Computed values

Calculations on AlGaTh (P$\bar{6}$m2) with r²SCAN yield a resistivity ρ at 300 K of 30 μΩ-cm.

Calculations on InPd$_{3}$H (Pm$\bar{3}$m) with r²SCAN yield a resistivity ρ at 300 K of 14 μΩ-cm.